Computed values

HSE run on BeHgZn2Te4 [P-4m2, no. 115] finished: V/N = 28.7 A^3/atom
HSE run on ZnGa4P4S [R3m] finished: calculated VBM–CBM gap = 2.30 eV